LaAl2 (space group P6/mmm, No. 191) / r2SCAN / strongest Raman line above 50 cm⁻¹: 382 cm⁻¹ / highest vibration at Γ, without the longitudinal shift: 382 cm⁻¹
S3O4Cl6 (space group C2, No. 5) / r2SCAN+D4 / strongest Raman line above 50 cm⁻¹: 511 cm⁻¹ / scattering efficiency of the strongest Raman line above 50 cm⁻¹: 778.7 10⁻⁹ per cm and steradian / scattering efficiency of all the Raman lines above 50 cm⁻¹, longitudinal ones aside: 6202.6 10⁻⁹ per cm and steradian / share of the strongest Raman line in the area of all above 50 cm⁻¹, longitudinal ones aside: 13 % / highest vibration at Γ, without the longitudinal shift: 1161 cm⁻¹
chalcopyrite-type CuPN2 / r2SCAN / strongest Raman line above 50 cm⁻¹: 606 cm⁻¹ / scattering efficiency of the strongest Raman line above 50 cm⁻¹: 1079.1 10⁻⁹ per cm and steradian / scattering efficiency of all the Raman lines above 50 cm⁻¹, longitudinal ones aside: 1511.1 10⁻⁹ per cm and steradian / share of the strongest Raman line in the area of all above 50 cm⁻¹, longitudinal ones aside: 71 % / highest vibration at Γ, without the longitudinal shift: 1015 cm⁻¹
NaOH·4H2O (space group Imm2, No. 44) / r2SCAN+rVV10 / strongest Raman line above 50 cm⁻¹: 2784 cm⁻¹ / scattering efficiency of the strongest Raman line above 50 cm⁻¹: 30.0 10⁻⁹ per cm and steradian / scattering efficiency of all the Raman lines above 50 cm⁻¹, longitudinal ones aside: 166.3 10⁻⁹ per cm and steradian / share of the strongest Raman line in the area of all above 50 cm⁻¹, longitudinal ones aside: 18 % / highest vibration at Γ, without the longitudinal shift: 3813 cm⁻¹